Simulation summary

We ran r2SCAN meta-GGA on a Cr3Hf/a-ZrO2 gate stack (remark: a learned potential made the glass; this method failed a lab check: effective work function on HfO₂) and found that its effective work function is 3.838 eV.
When a NbW/a-ZrO2 gate stack is calculated with r2SCAN meta-GGA (remark: a learned potential made the glass; this method failed a lab check: effective work function on HfO₂), the effective work function is 4.028 eV.
We ran r2SCAN meta-GGA on crystalline Nb3Pt on amorphous ZrO2 with 2 O/nm² between them (remark: a learned potential made the glass; this method failed its lab check) and found that its effective work function is 3.705 eV.
When a crystalline Mo3Ta/a-HfSiO4 gate stack, with 2 O/nm² at the interface is calculated with r2SCAN meta-GGA (remark: a learned potential made the glass; this method failed its lab check), the effective work function is 4.253 eV.
When a crystalline TaTiC2/a-Al2O3 gate stack is calculated with r2SCAN meta-GGA (remark: a learned potential made the glass; this method failed its lab check), the effective work function is 4.208 eV.
When a crystalline TiAlN2/a-HfO2 gate stack, with 4.5 O/nm² at the interface is calculated with r2SCAN meta-GGA (remark: a learned potential made the glass; this method failed its lab check), the effective work function is 4.737 eV.
When a Mn3Ca/a-SiO2 gate stack is calculated with r2SCAN meta-GGA (remark: a learned potential made the glass), the effective work function is 2.968 eV, the work function of the parted electrode is 2.572 eV and the unrelaxed work of separation is 2.170 J/m².
When a Sc/a-SiO2 gate stack is calculated with r2SCAN meta-GGA (remark: a learned potential made the glass), the effective work function is 3.298 eV, the work function of the parted electrode is 3.112 eV and the unrelaxed work of separation is 3.837 J/m².
When a Pt3Zr/a-ZrO2 gate stack is calculated with r2SCAN meta-GGA (remark: a learned potential made the glass; this method failed a lab check: effective work function on HfO₂), the effective work function is 4.550 eV.
We ran r2SCAN meta-GGA on NbPd on amorphous SiO2 (remark: a learned potential made the glass) and found that its effective work function is 4.338 eV, its work function of the parted electrode is 4.317 eV and its unrelaxed work of separation is 0.759 J/m².
When a crystalline TaN/a-HfO2 gate stack is calculated with r2SCAN meta-GGA (remark: a learned potential made the glass; this method failed its lab check), the effective work function is 4.668 eV.
We ran r2SCAN meta-GGA on a Re/a-HfSiO4 gate stack (remark: a learned potential made the glass; this method failed a lab check: effective work function on HfO₂) and found that its effective work function is 4.442 eV.
When a crystalline Nb3Ir/a-Al2O3 gate stack, with 4.5 O/nm² at the interface is calculated with r2SCAN meta-GGA (remark: a learned potential made the glass; this method failed its lab check), the effective work function is 4.314 eV.